| Formula | Symmetry | Case | Functional | Remark | Binding energy (positive for attraction) [eV] |
|---|---|---|---|---|---|
| Mo | #229 | Ti_Mo + B_i defect complex, supercell of 108 sites, pair distance 3.50 Å, 2 shared host neighbours, B with 6 neighbouring Mo | RPBE on rescaled r2SCAN geometries | not checked against measurements; the interaction reaches far, so further shells and periodic images may matter | 0.061 |
| Ru | #194 | pair of substitutional Al and S atoms on the Ru sublattice, separated by 3.73 Å, their lattice sites by 4.27 Å, 3 host atoms adjacent to both, 96-site supercell | r²SCAN | this method missed its lab check on indium's pairs in Cu and Ag; the interaction reaches far, so further shells and periodic images may matter | -0.086 |
| Cu | #225 | pair of substitutional magnesium atoms on the Cu sublattice, separated by 3.54 Å, their lattice sites by 3.57 Å, 4 host atoms adjacent to both, 108-site supercell | PBEsol on rescaled r2SCAN geometries | the same calculation in r2SCAN missed its lab check on indium's pairs in Cu and Ag | 0.030 |